Simulation summary

* surface reaction HCN(a) → CH(a) + N(a) on Ru(0001) at a pre-existing CH coverage of 9.8 nm⁻², supercell area of 1.02 nm²: r2SCAN+rVV10//rev-vdW-DF2 (remark: the same calculation in rev-vdW-DF2 missed its lab check on clean surfaces' barriers; any barrier to entering the layer is left out) E_a,app (from the gas-phase reactant) -0.73 eV
* the reaction CO2* → CO* + O* on Mo(110) precovered with 10.7 CO per nm², 1.12 nm² cell: optB88-vdW//rev-vdW-DF2 (remark: the same calculation in rev-vdW-DF2 missed its lab check on clean surfaces' barriers; any barrier to entering the layer is left out; the saddle is mainly another motion than the bond's breaking) E_a,app (from the gas-phase reactant) 0.38 eV
* the reaction cyclo[CH(CH2CH3)CH2CH2CH2CH2]* → cyclo[C(CH2CH3)CH2CH2CH2CH2]* + H* on Rh(111): RPBE//rev-vdW-DF2 E_a,app (from the gas-phase reactant) 1.74 eV
* decomposition of surface-bound NH3 to surface-bound NH2 and H on Ir(111) with 13.6 coadsorbed F atoms per nm², supercell area of 1.03 nm²: RPBE//rev-vdW-DF2 (remark: any barrier to entering the layer is left out) E_a,app (from the gas-phase reactant) 0.16 eV
* reaction SiH3N(CH3)2* → N(CH3)2* + SiH3* on Si-terminated tetragonal MoSi2(112) precovered with 12.1 O per nm², supercell area of 1.24 nm²: r2SCAN+rVV10//rev-vdW-DF2 (remark: the same calculation in rev-vdW-DF2 missed its lab check on clean surfaces' barriers; the layer has a lower arrangement that the search missed; the surface itself rearranges; may include a further rebuilding of the surface; any barrier to entering the layer is left out) E_a,app (from the gas-phase reactant) -0.11 eV
* fragmentation of surface-bound CH2NH into surface-bound CH2 and NH on the Si-terminated (021) plane of C49-type TiSi2 (a shortest, b longest): r2SCAN+rVV10//rev-vdW-DF2 (remark: the same calculation in rev-vdW-DF2 missed its lab check) E_a,app (from the gas-phase reactant) -1.27 eV